Simulation summary

[HISS] Ga vacancy with added H near the interface of amorphous SiO2 on amorphous InGaZnO4 (model 2), 2.4 Å into the amorphous InGaZnO4 from interface 1 (remark: one site in one model; the defect moves or rebonds away from this site; includes a wider rearrangement of the stack; its depth differs with its charge; not checked against measurements): binding energy of H relative to a free H atom (positive if bound), charge state -1 before and after binding = 3.74 eV
[HSE06] V_O + H near the HfO2/Si(001) interface, 0.3 Å into the amorphous HfO2 from interface 1, the upper (001) face of Si against HfO2 (remark: one site in one model; the defect moves or rebonds away from this site; a nearby site is lower; the passivant doesn't stay bonded at the defect; includes a wider rearrangement of the stack; not checked against measurements): dissociation energy to release a free H atom with the Fermi level at the VBM of Si (positive if bound) = 4.80 eV, E_bind (isolated H atom reference, EF = EV + Eg/2 of Si, > 0 if bound) = 3.11 eV
[HSE06] Si dangling bond (backed by two O and one Si) with added H near the interface of SiO2 on Si(111), 1.4 Å into the amorphous SiO2 from interface 1 (remark: one site in one model; a lower structure may be missing; this method missed its lab check): binding energy of H relative to a free H atom (positive if bound), charge state 0 before and after binding = 3.81 eV, dissociation energy to release a free H atom with the Fermi level at the VBM of Si (positive if bound) = 3.17 eV, E_bind (isolated H atom reference, EF = EV + Eg/2 of Si, > 0 if bound) = 3.74 eV, energy required to remove H as a free atom with EF at the bottom of the Si conduction band = 3.81 eV
[HISS] V_Zn decorated with H near the a-Al2O3/a-InGaZn4O7 interface, 2.4 Å into the amorphous InGaZn4O7 from interface 1 (remark: one site in one model; includes a wider rearrangement of the stack; not checked against measurements): binding energy of H relative to a free H atom (positive if bound), charge state 0 before and after binding = 5.64 eV, hydrogen binding energy (positive when bound, relative to the free atom) for EF at the top of the valence band of amorphous InGaZn4O7 = 7.21 eV, energy released on binding a free H atom, with the Fermi level at mid-gap of amorphous InGaZn4O7 = 4.62 eV, hydrogen binding energy (positive when bound, relative to the free atom) for EF at the bottom of the conduction band of amorphous InGaZn4O7 = 2.92 eV
[HSE06] O vacancy with added H near the interface of La-doped HfO2/SiO2 on Si(001), 0.2 Å into the amorphous HfO2 from interface 2, the first interface of SiO2 with HfO2 (remark: one site in one model; includes a wider rearrangement of the stack; not checked against measurements): binding energy of H relative to a free H atom (positive if bound), charge state +1 before and after binding = 3.54 eV
[r2SCAN] C on Si's site with added H near the interface of SiO2 on the polar faces of 4H-SiC, 3.2 Å into the 4H-SiC from interface 1, the Si face, (0001), of 4H-SiC against SiO2 (remark: one site in one model; not checked against measurements): binding energy of H relative to a free H atom (positive if bound), charge state -1 before and after binding = 3.25 eV, H binding energy relative to the gas-phase atom (positive when bound, electron chemical potential at the 4H-SiC CBM) = 3.08 eV
[HISS] V_O + H near the interface of a-HfO2 on a-InGaZn4O7, 6.7 Å into the amorphous InGaZn4O7 from interface 1 (remark: one site in one model; not checked against measurements): binding energy of H relative to a free H atom (positive if bound), charge state +1 before and after binding = 3.70 eV
[r2SCAN+rVV10] an O vacancy with added H near the interface of amorphous HfO2 on monolayer WSe2, 2.0 Å into the amorphous HfO2 from interface 1 (remark: one site in one model; the defect moves or rebonds away from this site; includes a wider rearrangement of the stack; a lower structure may be missing; not checked against measurements): binding energy (positive if bound) relative to a free H atom (Fermi level at mid-gap of monolayer WSe2) = 2.87 eV, binding energy (positive if bound) relative to a free H atom (Fermi level at the CBM of monolayer WSe2) = 3.58 eV
[r2SCAN] Si_In with added H near the a-Al2O3/a-In3GaZn2O8 interface, 2.3 Å into the amorphous In3GaZn2O8 from interface 1 (remark: one site in one model; includes a wider rearrangement of the stack; not checked against measurements): hydrogen binding energy (positive when bound, relative to the free atom) for EF at the top of the valence band of amorphous In3GaZn2O8 = 4.44 eV, energy released on binding a free H atom, with the Fermi level at mid-gap of amorphous In3GaZn2O8 = 3.85 eV, hydrogen binding energy (positive when bound, relative to the free atom) for EF at the bottom of the conduction band of amorphous In3GaZn2O8 = 3.26 eV
[r2SCAN] a Ge dangling bond (backed by three Ge) with added H near the interface of nitrided GeO2 on Ge(001), 0.9 Å into the Ge from interface 2 (remark: one site in one model; a lower structure may be missing; not checked against measurements): binding energy of H relative to a free H atom (positive if bound), charge state 0 before and after binding = 2.91 eV, dissociation energy to release a free H atom with the Fermi level at the VBM of Ge (positive if bound) = 2.77 eV, E_bind (isolated H atom reference, EF = EV + Eg/2 of Ge, > 0 if bound) = 2.64 eV, energy required to remove H as a free atom with EF at the bottom of the Ge conduction band = 2.51 eV
[r2SCAN] Sn_Ga with added H near the a-Al2O3/a-InGa3Zn2O8 interface, 0.7 Å into the amorphous InGa3Zn2O8 from interface 1 (remark: one site in one model; an unsure charge correction; not checked against measurements): hydrogen binding energy (positive when bound, relative to the free atom) for EF at the top of the valence band of amorphous InGa3Zn2O8 = 4.65 eV, energy released on binding a free H atom, with the Fermi level at mid-gap of amorphous InGa3Zn2O8 = 3.79 eV
[HISS] W on In's site with added H near the interface of amorphous Al2O3 on bixbyite In2O3(001), 3.7 Å into the bixbyite In2O3 from interface 1 (remark: one site in one model; the passivant doesn't stay bonded at the defect; not checked against measurements): binding energy of H relative to a free H atom (positive if bound), charge state +3 before and after binding = 2.47 eV, binding energy of H relative to a free H atom (positive if bound), charge state +2 before and after binding = 1.96 eV, BE w.r.t. free H atom (EF at bixbyite In2O3 VB edge, positive = bound) = 4.84 eV, H binding energy Eb (free-atom reference, positive if bound, EF at bixbyite In2O3 midgap) = 3.06 eV, H binding energy Eb (free-atom reference, positive if bound, EF at the bixbyite In2O3 CBM) = 1.96 eV
[HISS] N dangling bond (backed by three Si) with added H near the interface of Si3N4 on Si(111), 5.1 Å into the amorphous Si3N4 from interface 1 (remark: one site in one model; a lower structure may be missing; not checked against measurements): dissociation energy to release a free H atom with the Fermi level at the VBM of Si (positive if bound) = 3.68 eV, E_bind (isolated H atom reference, EF = EV + Eg/2 of Si, > 0 if bound) = 2.97 eV, energy required to remove H as a free atom with EF at the bottom of the Si conduction band = 2.27 eV
[HISS] a Ge dangling bond (backed by three Ge) with added H near the interface of HfO2 on Ge(001), 0.4 Å into the Ge from interface 1, the upper (001) face of Ge against HfO2 (remark: one site in one model; a lower structure may be missing; not checked against measurements): binding energy of H relative to a free H atom (positive if bound), charge state 0 before and after binding = 2.89 eV, dissociation energy to release a free H atom with the Fermi level at the VBM of Ge (positive if bound) = 2.89 eV, E_bind (isolated H atom reference, EF = EV + Eg/2 of Ge, > 0 if bound) = 2.78 eV, energy required to remove H as a free atom with EF at the bottom of the Ge conduction band = 2.31 eV
[r2SCAN] an O vacancy with added H near the interface of amorphous Al2O3 on amorphous InGaZnO4, 1.6 Å into the amorphous InGaZnO4 from interface 2 (remark: one site in one model; includes a wider rearrangement of the stack; a lower structure may be missing; the passivant doesn't stay bonded at the defect; an unsure charge correction; its depth differs with its charge; not checked against measurements): hydrogen binding energy (positive when bound, relative to the free atom) for EF at the top of the valence band of amorphous InGaZnO4 = 4.51 eV, energy released on binding a free H atom, with the Fermi level at mid-gap of amorphous InGaZnO4 = 3.75 eV, hydrogen binding energy (positive when bound, relative to the free atom) for EF at the bottom of the conduction band of amorphous InGaZnO4 = 3.00 eV
[HSE06] Ti_In with added H near the a-HfO2/a-In3GaZn2O8 interface, 3.1 Å into the amorphous In3GaZn2O8 from interface 1 (remark: one site in one model; not checked against measurements): hydrogen binding energy (positive when bound, relative to the free atom) for EF at the top of the valence band of amorphous In3GaZn2O8 = 4.84 eV, energy released on binding a free H atom, with the Fermi level at mid-gap of amorphous In3GaZn2O8 = 3.71 eV, hydrogen binding energy (positive when bound, relative to the free atom) for EF at the bottom of the conduction band of amorphous In3GaZn2O8 = 2.58 eV